DFT results

diffusion of chromium along a Σ7 (321)[-111] symmetrical tilt grain boundary in face-centered cubic gold; DFT-PBEsol (remark: the same calculation in r2SCAN missed its lab check); migration barrier of the pair of substitutional Cr and a vacancy on Au sites (along [-111]): 0.66 eV